Computed values

## RhPd4Zn5 in P4/mmm
r2SCAN results
formation energy per atom: -0.58 eV/atom

## Ag3LiBr4 in I-42m, neutral Va_Ag (site 2 of 2), supercell size: 32 atoms
HSE06 results
computed largest gap near EF: 3.221 eV
computed highest occupied to lowest unoccupied eigenvalue gap: 0.000 eV

## Pb2UTeO8 in P21/c, neutral Va_O (site 1 of 4), supercell size: 24 atoms, reference: pure elements
r2SCAN+rVV10 results
energy of formation: 3.43 eV

## CuNiCo in P4/nmm
PBEsol results
min. optical phonon freq. at Γ (imag. as negative): 109.5 cm^-1

## (100) CrInScF6 surface in C2, 5.8 Å slab
r2SCAN+rVV10 results
remark: doubtful: it includes the strain energy of another functional's geometry
specific surface energy: 0.23 J/m²

## Fe5V4Nb in P4/mmm
PET-OMat-S (machine-learned potential) results
min. optical phonon freq. at Γ (imag. as negative): 69.20 cm^-1

## Ga4Ru4Ba3 in I-42m, neutral O_i, supercell size: 33 atoms, reference: pure elements
r2SCAN results
energy of formation: -2.76 eV

## InScS3, neutral Va_S (next to 2 In and 1 Sc) in a sheet, supercell size: 20 atoms
BLYP results
remark: doubtful
electron affinity χ: 4.86 eV

## (110) IrRuO4 surface in I41md, 8.9 Å slab
optPBE-vdW results
remark: doubtful: it includes the strain energy of another functional's geometry
specific surface energy: 2.00 J/m²

## Hg2BeTe3 in Cmc21
MACE-MPA-0 (machine-learned potential) results
volume per atom: 31.5 Å³/atom

## Zr2Zn3 in P4/mbm, (100) surface, 6.5 Å film
r2SCAN results
specific surface energy: 1.83 J/m²

## stannite HgCu2SiTe4 in I-42m, Ag_Hg, 1-in-5 replacement
PBEsol results
computed highest occupied to lowest unoccupied eigenvalue gap: 0.000 eV